DFT results

crystal, case, method, remark, s-orbital spin population in the atom's PAW sphere [electrons]
amorphous InGaZnO₄ with a low mass density of 4.75 g cm⁻³, "H atom (no metal; nearest O at 2.59 and 3.43 Å; H at 0.747 Å) at an O vacancy with two H 3.0 Å away (charge +1; as H2; the missing O was bonded to 1 Ga and 2 Zn; the metals nearest to the vacant site are Ga at 1.8 Å, Zn at 2.6 Å, Zn at 2.8 Å, In at 3.1 Å and Ga at 3.7 Å)", r2SCAN meta-GGA, a learned potential made the glass; the structure isn't a minimum in HSE06; this form is never the stable one in HSE06, 0.001